DFT-PBEsol run on K2PdC2 (P-3m1) finished: mean long-wavelength refractive index = 2.381
DFT-PBEsol run on ScInN2 (R3m) finished: mean long-wavelength refractive index = 2.665